Simulation summary

Ca6In2O (Fm-3m) by r2SCAN => calculated band gap 0.00 eV
PtSeS/PtSe2 van der Waals heterostructure by r²SCAN+rVV10 with HSE06 band edges (remark: this method failed a lab check: barrier for holes) => hole barrier from the lower sheet into the upper 0.736 eV
amorphous Ti0.6Ga0.4O1.8 on GaN by r²SCAN with hybrid band edges (remark: a learned potential made the glass) => hole barrier 0.965 eV
MoTe2(0001) (P63/mmc) covered by ZnCl2(010) (Pna21) by r²SCAN+rVV10 => work of separation 0.199 J/m², shortest distance across 3.71 Å, interface dipole 0.124 eV